First-principles data

[r2SCAN] trigonal Cu5NiRu2 (#156): bulk modulus = 201 GPa
[HSE06] TiNbWAl5 (P4/mmm), Re substituting for W, 1 in 4: density of states within about 0.4 eV of the Fermi level = 0.446 states/eV per atom
[r2SCAN] monoclinic Hg2CdS3(010) surface (#9), 12.4 Å thick layer: surface energy = 0.33 J/m2
[r²SCAN+SOC] TiMo11 (C2/m), Hf substituting for Mo (site 4 of 5), 1 in 33: density of states within about 0.4 eV of the Fermi level = 0.537 states/eV per atom
[r2SCAN] tetragonal AgVZr (#129), niobium substitutional on vanadium (Nb_{V}), 1-in-8 replacement: lattice constant a = 3.123 Å, lattice constant c = 11.11 Å, mean distance from the doped site to its 4 nearest neighbours = 2.626 Å, change in volume per atom = 1.305 %
[HSE06] monoclinic Zr6HfN7 (#12): density of states within about 0.4 eV of the Fermi level = 0.269 states/eV per atom
[PBEsol] monoclinic ZnRu6Ti5 (#12): density of states within about 0.4 eV of the Fermi level = 0.522 states/eV per atom
[PBEsol] Ca3La2 (R-3m), neutral La vacancy, 35-atom cell, Ca-rich: defect formation energy = 1.76 eV
[PBEsol] monoclinic Nb4TaSi3 (#15), neutral antisite niobium on the tantalum sublattice (Nb_{Ta}), 32-site supercell, all Δμ = 0 relative to the elemental phases: defect formation energy = -0.11 eV
[r2SCAN] ScTe (P63/mmc), W substituting for Sc, 25% W: density of states within about 0.4 eV of the Fermi level = 0.625 states/eV per atom
[CHGNet 0.3.0 (machine-learned potential)] monoclinic Co2P2O7(110) surface (#12), 10.0 Å thick layer: surface energy = 0.18 J/m2
[r2SCAN] tetragonal Al10Ni2ScHf (#139): volume = 15.9 Å³/atom
[HSE06] ferroelectric NbLiO3 (#161), neutral antisite lithium on the niobium sublattice (Li_{Nb}), 40-site supercell, all Δμ = 0 relative to the elemental phases (remark: doubtful: it includes the strain energy of another functional's geometry): defect formation energy = 13.16 eV
[OFR2] hexagonal Zn3Pd5Sr4 (#187): density of states within about 0.4 eV of the Fermi level = 0.386 states/eV per atom
[HSE06] orthorhombic PtZr2Si2(100) surface (#71), 5.7 Å thick layer: work function = 4.10 eV
[PBEsol] orthorhombic Cd3Zn3NiMn (#38): density = 8.748 g/cm³, mean distance to the nearest neighbour = 2.710 Å, lattice constant a = 3.927 Å, lattice constant b = 8.006 Å, lattice constant c = 7.811 Å, mean distance from Zn to its 12 nearest neighbours = 2.782 Å